DFT results

Mg2Sc2Ir4B (I4/mmm)
functional: r2SCAN+SOC
average DOS within approximately ±0.4 eV of the Fermi level: 0.260 states/eV per atom

La3PdCu3 (Imm2), neutral Cu vacancy (V_Cu) (next to 2 Cu), 35-atom cell
functional: GGA-PBEsol
average DOS within approximately ±0.4 eV of the Fermi level: 0.882 states/eV per atom

BaSr2Mg (C2/m)
functional: r2SCAN meta-GGA
average DOS within approximately ±0.4 eV of the Fermi level: 1.078 states/eV per atom

AuInSn (Cm)
functional: DFT-LDA
average DOS within approximately ±0.4 eV of the Fermi level: 0.368 states/eV per atom

TiTaC (R3m), Mo substituting for Ta (site 1 of 2), 1 in 8
functional: r2SCAN+SOC
average DOS within approximately ±0.4 eV of the Fermi level: 0.626 states/eV per atom

Pt7Cu (Fm-3m), Hf dopant on a Pt site (Hf_Pt) (next to 12 Pt), 1 in 28
functional: r2SCAN meta-GGA
average DOS within approximately ±0.4 eV of the Fermi level: 1.002 states/eV per atom

LaPdAuSn2 (P-1)
functional: r2SCAN meta-GGA
average DOS within approximately ±0.4 eV of the Fermi level: 0.412 states/eV per atom

Zr5Si4 (P63/mcm), neutral Si vacancy (V_Si) (8-fold site), 36-atom cell
functional: BEEF-vdW
average DOS within approximately ±0.4 eV of the Fermi level: 0.565 states/eV per atom